Simulation summary

Ta3MoS6Se2 in Imm2 by optB88-vdW -> electronic density of states near the Fermi level (within about 0.4 eV) 0.546 states/eV per atom
Zn2AgSr3Ba3 in P31m, Hg at the Zn position, 1 of 6 replaced by r2SCAN meta-GGA -> substitution energy E_sub -0.93 eV
AlGaSc in P-6m2 by r²SCAN+SOC -> electronic density of states near the Fermi level (within about 0.4 eV) 0.343 states/eV per atom
TaTi2Fe in Ama2 by r2SCAN meta-GGA -> electronic density of states near the Fermi level (within about 0.4 eV) 1.012 states/eV per atom
BaPdP in I41md, (100) surface, 4.4 Å film by WC (remark: doubtful: it includes the strain energy of another functional's geometry) -> surface energy σ 0.89 J/m²
Ni8Pt2Fe, (100) film, ca. 12 Å thick, in the ordered crystal's own setting, outermost Pt sites occupied by Co by GGA-PBEsol -> mean nearest-neighbor separation 2.392 Å, thickness d from the bottommost to the topmost atom 11.07 Å, minimum distance d_min from a substitution site to any atom in the rest of the slab 2.288 Å
CoRu3 in P-6m2, neutral interstitial C, 36-atom host supercell, Co-rich regime by GGA-PBEsol -> defect formation energy 0.52 eV
NiTi3Ge2Si2 in Pm, Mn at the Ni position, 1 of 4 replaced by HSE06 hybrid DFT -> substitution energy E_sub 0.37 eV
Mn2FeCo in Pmm2 by OFR2 -> electronic density of states near the Fermi level (within about 0.4 eV) 1.208 states/eV per atom
(11-20) BiKTe2 surface in R-3m, 4.5 Å thick layer by GGA-PBEsol -> EA 2.94 eV
Au3MnTi4 in P4/mmm by PBEsol+DMFT -> largest long-lived d-shell local moment in the paramagnetic state 0.497 μ_B, largest instantaneous d-shell moment m_inst 1.814 μ_B
Al3NiPt in P3m1, Ir at the Pt position, 1 of 6 replaced by GGA-PBEsol -> electronic density of states near the Fermi level (within about 0.4 eV) 0.251 states/eV per atom